CoNi5(101) surface (P4/mmm), 7.1-Å-thick slab | CHGNet 0.3.0 (machine-learned potential) | specific surface energy 1.98 J m-2